Calculated properties

At the LDA level, an anatase TiO2 supercell of 8 formula units with 1 Ta substituting for Ti and 1 N for O (lowest arrangement found, stress-free) (remark: the same calculation in r2SCAN+rVV10 missed its lab check; these methods wrongly put other TiO2 phases below rutile) shows an energy difference ΔE relative to the rutile structure of -43.5 meV per formula unit.
According to LDA, anatase-type TiO2 containing 2 interstitial H and 2 Ti-site Y for every 8 formula units (lowest arrangement found, stress-free) (remark: the same calculation in r2SCAN+rVV10 missed its lab check; the anatase cell is partly reconstructed; these methods wrongly put other TiO2 phases below rutile) has an energy difference ΔE relative to the rutile structure of -90.6 meV per formula unit.
At the PBEsol level, vanadium- and nitrogen-doped TiO2 of the α-PbO2 type (1 V in place of titanium and 1 N in place of oxygen in 8 formula units) (lowest arrangement found, stress-free) (remark: the same calculation in r2SCAN+rVV10 missed its lab check; these methods wrongly put other TiO2 phases below rutile; the α-PbO2-type cell's phonons weren't tested) shows an energy difference ΔE relative to the rutile structure of -10.7 meV per formula unit.
According to r²SCAN+rVV10, brookite TiO2:Zn (1 Zn_Ti + 1 V_O per 8 f.u.) (lowest arrangement found, stress-free) (remark: this method missed its lab check; these methods wrongly put other TiO2 phases below rutile; the brookite cell's phonons weren't tested) has an energy difference ΔE relative to the rutile structure of -10.2 meV per formula unit.
At the PBEsol level, α-PbO2-type TiO2 with 2 Al for Ti and 1 O vacancy in 16 formula units (one quasi-random cell, stress-free) (remark: the same calculation in r2SCAN+rVV10 missed its lab check; these methods wrongly put other TiO2 phases below rutile; the α-PbO2-type cell's phonons weren't tested) shows an energy difference ΔE relative to the rutile structure of 25.6 meV per formula unit.
According to PBEsol, Sc/Sb-substituted TiO2 with the α-PbO2 crystal structure (4 Ti-site Sc and 4 Ti-site Sb per 8 f.u.) (lowest arrangement found, stress-free) (remark: the same calculation in r2SCAN+rVV10 missed its lab check; these methods wrongly put other TiO2 phases below rutile; the α-PbO2-type cell's phonons weren't tested) has an energy difference ΔE relative to the rutile structure of -9.8 meV per formula unit.
According to r²SCAN+rVV10, an α-PbO2-type TiO2 supercell (8 formula units) containing 1 Dy_Ti and 1 F_O substitutional defects (lowest arrangement found, stress-free) (remark: this method missed its lab check; the α-PbO2-type cell is partly reconstructed; these methods wrongly put other TiO2 phases below rutile; the α-PbO2-type cell's phonons weren't tested) has an energy difference ΔE relative to the rutile structure of -48.6 meV per formula unit.
According to r²SCAN+rVV10, anatase-type TiO2 containing 1 oxygen vacancy and 1 Ti-site Sr for every 16 formula units (lowest arrangement found, stress-free) (remark: this method missed its lab check; the rutile cell is partly reconstructed; the rutile cell can't hold a distortion that may lower it; these methods wrongly put other TiO2 phases below rutile) has an energy difference ΔE relative to the rutile structure of -15.2 meV per formula unit.